Computed values

With a mean-field microkinetic model on r²SCAN+rVV10//rev-vdW-DF2 (worse than guessing on published processes), we obtain for Rh growth on Rh(111) by thermal ALD with (1,3-cyclohexadiene)(ethylcyclopentadienyl)rhodium followed by O$_3$ (doses: 10 Pa for 2 s then 100 Pa for 10 s, with 5 s purges, chd: 1,3-cyclohexadiene) (remark: this model missed its lab check; the model has no sink for the precursor's carbon, so any that stays limits growth; no sign that the precursor is stable; the slab's lower magnetic state isn't used) a maximum ALD window temperature in a 50–400 °C scan of 400 °C.